First-principles data

With DFT (PBEsol), we obtain for the Fe-Co-Ni compound Fe₂CoNi₂ (I4/mmm) a lattice constant a of 2.466 Å, a lattice constant c of 17.54 Å, a density of 8.971 g/cm³, a mean distance to the nearest neighbour of 2.466 Å and a shortest distance between two atoms of 2.466 Å. With DFT (PBEsol), we obtain for Ge-site As (As_Ge) (site 2 of 6) in Ge₃Si (P3m1) (16.7% As doping) a lattice constant a of 4.034 Å, a lattice constant c of 12.78 Å, a mean distance from the doped site to its 4 nearest neighbours of 2.472 Å and a change in volume per atom of 1.619 %. Calculations on Zr-site Nb (Nb_Zr) (site 1 of 2) in zirconium hafnium oxide Zr₃HfO₈ (Pmm2) (1 in every 6 substituted) with DFT (PBEsol) yield a lattice constant a of 3.573 Å, a lattice constant b of 7.145 Å, a lattice constant c of 5.148 Å, a mean distance from the doped site to its 4 nearest neighbours of 2.007 Å and a change in volume per atom of -0.607 %. With r2SCAN meta-GGA, we obtain for Si-site Ge (Ge_Si) (next to 3 Mo, 5 Si and 2 W) in tungsten molybdenum silicide W₂MoSi₆ (Fmmm) (1 in every 18 substituted) a lattice constant a of 4.549 Å, a lattice constant b of 7.829 Å, a lattice constant c of 13.65 Å, a mean distance from the doped site to its 10 nearest neighbours of 2.642 Å and a change in volume per atom of 0.672 %. Calculations on Ge-site Sb (Sb_Ge) (next to 3 Sn and 3 Zr) in Zr₄Ge₃Sn (P3m1) (ε_biaxial = +2.4%, strain plane (0001) in the ordered-cell basis, Sb doping level 8.33%) with DFT (PBEsol) yield a lattice constant a of 3.654 Å, a lattice constant c of 15.26 Å, a mean distance from the doped site to its 6 nearest neighbours of 2.842 Å and a change in volume per atom of 0.716 %. Calculations on the yttrium scandium aluminum nitride YSc₃AlN₅ (Cm) with DFT (PBEsol) yield a lattice constant a of 5.495 Å, a lattice constant b of 3.173 Å, a lattice constant c of 13.00 Å, a density of 4.747 g/cm³, a mean distance to the nearest neighbour of 2.219 Å and a mean distance from Al to its 6 nearest neighbours of 2.144 Å. With DFT (PBE), we obtain for the lithium iron titanium oxide LiFeTiO₄ (C2) a lattice constant a of 5.516 Å, a lattice constant b of 9.508 Å and a lattice constant c of 3.841 Å. Calculations on the tin zinc hafnium oxide SnZn₃Hf₄O₁₂ (Im3̄) with DFT (PBEsol) yield a lattice constant a of 7.796 Å, a density of 8.556 g/cm³, a mean distance to the nearest neighbour of 2.079 Å and a mean distance from Zn to its 4 nearest neighbours of 2.033 Å. Calculations on Nb-site Zr (Zr_Nb) in potassium niobium chloride KNbCl₆ (P2₁) (1 in every 4 substituted) with PBE+D3(BJ) yield a lattice constant a of 6.858 Å, a lattice constant b of 9.929 Å, a lattice constant c of 6.858 Å, a mean distance from the doped site to its 6 nearest neighbours of 2.467 Å and a change in volume per atom of 0.603 %. With DFT (PBEsol), we obtain for Al-site Pb (Pb_Al) (next to 1 As and 3 P) in Al₂PAs (R3m) (biaxially strained by -1.2% in the (0001) plane ({111} in cubic notation), substituted fraction 1/14) a lattice constant a of 3.894 Å, a lattice constant c of 19.76 Å, a mean distance from the doped site to its 4 nearest neighbours of 2.688 Å and a change in volume per atom of 1.622 %. Calculations on Sb substituting for Se in PbCdSeTe (R3m) (1 in 7) with DFT (PBEsol) yield a lattice constant a of 4.289 Å, a lattice constant c of 20.80 Å, a mean distance from the doped site to its 6 nearest neighbours of 3.025 Å and a change in volume per atom of 0.745 %. Calculations on the Sr-Tl compound SrTl (P4/mmm) (biaxially strained by +2.4% in the (001) plane) with DFT (PBEsol) yield a lattice constant a of 4.121 Å and a lattice constant c of 3.893 Å. Calculations on the Au-Cu-Sn compound AuCu₂Sn₃ (C2/m) with DFT (PBEsol) yield a lattice constant a of 21.76 Å, a lattice constant b of 4.192 Å, a lattice constant c of 5.178 Å, a density of 9.563 g/cm³, a mean distance to the nearest neighbour of 2.635 Å and a β of the conventional cell of 90.16 °. Calculations on O-site Cl (Cl_O) (next to 2 Re) in tungsten rhenium oxide WReO₆ (P4/mmm) (1 in every 24 substituted) with DFT (PBE) yield a lattice constant a of 5.372 Å, a lattice constant c of 3.899 Å, a mean distance from the doped site to its 2 nearest neighbours of 2.382 Å and a change in volume per atom of 1.411 %. Calculations on a freestanding sheet of AsP with DFT (PBEsol) yield a lattice constant a of 4.406 Å, a lattice constant b of 10.54 Å and a height between the outermost atoms of 2.394 Å. With DFT (PBEsol), we obtain for N substituting for O (next to 2 Ti) in Ti3SiO8 (P-4m2) (1 in 16) a lattice constant a of 5.717 Å, a lattice constant c of 8.266 Å, a mean distance from the doped site to its 2 nearest neighbours of 1.874 Å and a change in volume per atom of 0.835 %.